DFT results

[RPBE + transition-state theory with r²SCAN vibrations] Al3Nb [I4/mmm, #139], stoichiometric crystal, D022 structure (remark: the same calculation in r2SCAN missed its lab check on diffusion in compounds; leaves out a mechanism that could be faster; a lower path may exist): Ea(Nb, ⊥ c, 300 °C) for net transport, non-tracer = 4.34 eV, log10 of the mass-transport (not tracer) diffusion coefficient of Nb in cm²/s at 100 °C in the basal plane = -58.9, log10 of the mass-transport (not tracer) diffusion coefficient of Nb in cm²/s at 300 °C in the basal plane = -38.4, log10 of the mass-transport (not tracer) diffusion coefficient of Nb in cm²/s at 400 °C in the basal plane = -32.7